formula, case, functional, remark, Hirshfeld moment of Cr [μB], net spin moment [μB]
one Cr atom on free-standing graphene with a four-atom hole (one C and its three neighbours), where it lands, r2SCAN+rVV10, the spin state depends on the k-mesh, 3.44, 2